First-principles data

formula & symmetry & method & surface energy [J/m²] \\
\hline
SrNd$_{2}$Se$_{4}$(312) surface & I-42d & r²SCAN+rVV10 & 0.87 \\
AgGe$_{2}$SbTe$_{4}$(10-1) surface & Pm & r2SCAN & 0.27 \\